- Nb2CrB2 (P4/mbm): r2SCAN meta-GGA magnetization M 0.0 μB/atom
- Sc2CrRu5B2 (P4/mbm): r2SCAN meta-GGA magnetization M 0.0 μB/atom
- Ag3Cr2TiSe6 (C2/m): r2SCAN meta-GGA magnetization M 0.4 μB/atom
- LaY6Sc (P4/mmm): r2SCAN meta-GGA magnetization M 0.0 μB/atom
- Sc5Ag2 (Ibam): r2SCAN meta-GGA magnetization M 0.1 μB/atom
- Rb3CuHg2F9 (C2/m): r2SCAN+U magnetization M 0.0 μB/atom
- SrTiRuO6 (P2): r2SCAN meta-GGA magnetization M 0.2 μB/atom
- Ca3Ni7Pt2 (R-3m): r2SCAN meta-GGA magnetization M 0.2 μB/atom